At the HSE06 level, Ag7 Pd2 (space group No. 162) (remark: doubtful) shows an average DOS within approximately ±0.4 eV of the Fermi level of 0.279 states/eV per atom.

At the PBEsol level, Au(Ir) in Ir2 Zn1 Zr1 (space group No. 225) (1 in 16) shows an average DOS within approximately ±0.4 eV of the Fermi level of 0.355 states/eV per atom.